With hybrid DFT (HSE06), we obtain for SrHfPd2 (space group #123) (remark: doubtful: it includes the strain energy of another functional's geometry) a formation energy from the elements of -0.7 eV/atom.
With MACE-MPA-0 (machine-learned potential), we obtain for Cu2SnBi (space group #164) a formation energy from the elements of 0.0 eV/atom.
Calculations on Nb6WRh (space group I4/mmm) with rev-vdW-DF2 (remark: doubtful: it includes the strain energy of another functional's geometry) yield a formation energy from the elements of -0.1 eV/atom.
With PET-MAD-S 1.6 (machine-learned potential), we obtain for Cs2HgBr (space group #63) a formation energy from the elements of -1.2 eV/atom.
Calculations on Co3NiSiGe (space group #31) with DFT-PBEsol yield a formation energy from the elements of -0.4 eV/atom.
With PET-OMat-S (machine-learned potential), we obtain for Ru5Ni5IrCo (space group #44) a formation energy from the elements of 0.1 eV/atom.
With hybrid DFT (HSE06), we obtain for ordered BaMo0.5W0.5O3 (space group #225) (remark: doubtful: it includes the strain energy of another functional's geometry) a formation energy from the elements of -2.5 eV/atom.
Calculations on CsScMnBr6 (space group #149) with MACE-MPA-0 (machine-learned potential) yield a formation energy from the elements of -1.6 eV/atom.